- InGa₃S₄ in No. 194: r2SCAN+rVV10 B0 34 GPa
- La₂SnO₂S₂ in No. 166: r2SCAN B0 87 GPa
- LiMgCr(PO₄)₂ in No. 8: r2SCAN+U B0 119 GPa
- half-Heusler ScPdBi: r2SCAN B0 97 GPa
- CsZnAl₂As₃ in No. 131: r2SCAN B0 55 GPa
- IrTe in No. 166: r2SCAN+D4 B0 68 GPa
- α-lithium aluminum oxide: r2SCAN B0 156 GPa
- Hf6TaN7 in R-3: r2SCAN B0 289 GPa
- RuBeSi in No. 43: r2SCAN B0 232 GPa
- indium monosulfide in No. 58: r2SCAN B0 27 GPa
- epsilon-tricopper antimonide in No. 59: r2SCAN B0 97 GPa
- KGaTe₂ in No. 140: r2SCAN B0 21 GPa
- Na₄Pt₂O in No. 139: r2SCAN B0 74 GPa
- Mg₄MnTe₄S in No. 82: r2SCAN+rVV10 B0 43 GPa
- Lu₃Ga₂Al₃O₁₂ in No. 230: r2SCAN B0 190 GPa
- MgGe₂As₂Se₂ in No. 166: r2SCAN+rVV10 B0 39 GPa